Computed values

all-(111) fcc Cu/rock-salt TaN/fcc Cu junction with 11 atomic planes of Ta-terminated TaN, listed from the bottom up, matched at 13:9:13 surface cells, strained by up to 1.5%, each crystal's close-packed rows turned from the last one's by 14° then 14°, the two leads aligned
functional: PBEsol + Landauer transport
remark: the same calculation in r2SCAN missed its lab check on sharp joins of pure metals; an idealized interface; a lower structure may exist
resistance-area product: 2.88 fΩ m²
mean electron reflectivity: 76.2 %
area-normalized Landauer conductance: 0.2642 ×10¹⁵ S/m²

β-gallium oxide, defect pair of a Sn-on-Ga substitution and a Ga monovacancy, in its lowest form at each charge
functional: DD-r2SCAN
remark: not checked against measurements
trace of the relaxation volume tensor for q = -2, EF at the VBM: 7.4 Å^3
relaxation volume at charge -2, Fermi level at the bottom of the conduction band: -7.0 Å^3
dE_f/dε_∥ ((001) biaxial strain, tension positive, charge state -2, EF = E_VBM): -41 meV/%
formation energy strain slope, uniaxial tension ∥ [100], q = -2, EF − E_VBM = 0: -98 meV/%

diamond cubic silicon, defect pair of Sn at a substitutional site and a N interstitial, charge 0, spin 1/2, about Cs symmetry, nucleus: Si with 4 Si at 2.33 to 2.36 Å, 3.75 Å from the atom with the most spin, mean of 2 alike
functional: HSE06
remark: sensitive to the k-mesh; the isotropic part lacks core polarization
²⁹Si A-tensor principal component of least magnitude: -20.0 MHz
²⁹Si hyperfine parameter A2 (principal values ordered by magnitude): -20.9 MHz
largest-magnitude principal value of the ²⁹Si hyperfine tensor: -30.0 MHz

alpha-Al2O3 in R-3c, C on O's site next to a vacancy of O, charge +1, spin 1/2, about C1 symmetry, nucleus: Al with 5 O at 1.88 to 2.02 Å and 1 C at 1.99 Å, 1.99 Å from the atom with the most spin
functional: HSE06
remark: the isotropic part lacks core polarization
a_iso(²⁷Al): 35.9 MHz
b(²⁷Al) = (A∥ − A_iso)/2: 5.78 MHz

F at the Σ13 (431)[-111] symmetric tilt grain boundary in bcc Mo, most stable site, one solute atom per 1.01 nm²
functional: r2SCAN
r_min(F–Mo) measured from the solute: 2.14 Å
Bader charge of the F solute: -0.82 e
Voronoi polyhedral volume of the F solute atom: 12.7 Å^3

free-standing (111) slab of monoclinic (P21/c) ZrO2 with 2 cation layers, in-plane lattice relaxed, with areas as cut, bare
functional: HSE06 on r2SCAN+rVV10 geometries
remark: not checked against measurements; the film left that phase as it relaxed, and what it became depends on the search
surface excess energy per unit area relative to the parent crystal, averaged over both sides: 0.808 J/m2
energy with respect to the bulk monoclinic (P21/c) phase: 623.2 meV per cation
magnitude of the vacuum-level offset between the two faces: 0.00 eV

gas-phase reaction ScCl2(NEt2) → ScCl2 + NEt2
functional: PBE0-D3(BJ)
d(Sc-N) to the leaving ligand in the reactant: 1.947 Å
total Wiberg-Mayer bond order to the leaving ligand: 0.94
relaxed force constant of the dissociating bond: 287 N/m
q_Bader(leaving ligand) in the reactant: -0.52 e
De to unrelaxed fragments: 382 kJ mol⁻¹

amorphous InGaZnO4, O atom (bonded to 1 In, 1 Ga and 1 Zn; 3.06 Å from the defect) at interstitial H (charge +1; as a hydroxyl; nearest metals Zn at 2.3 Å, Zn at 2.3 Å, Zn at 2.6 Å, Zn at 2.6 Å and In at 2.8 Å)
functional: r2SCAN
remark: not checked against measurements; a learned potential made the glass; without the cell's charged background, about 0.2 eV higher per unit of positive charge; with the core hole its sign may differ
initial-state O 1s core-level shift (CLS) from the mean O binding energy in the defect-free film: 0.17 eV
O 1s binding energy shift in the initial-state approximation, relative to the same atom without the defect: -0.12 eV